Computed values

product complex of the vapor-phase ligand redistribution TaH2(CH3)Cl2 + AlH3 → TaH3Cl2 + AlH2(CH3), in the singlet electronic state by ωB97X-D3(BJ) => length of the Ta–C bond that is cleaved in the reaction 4.17 Å, MBO(Ta–C) for the bond broken during the reaction 0.00, length of the Al–H bond that is cleaved in the reaction 1.72 Å, MBO(Al–H) for the bond broken during the reaction 0.41, r_Ta–H (bond formed during the reaction) 1.88 Å, MBO(Ta–H) for the bond formed during the reaction 0.52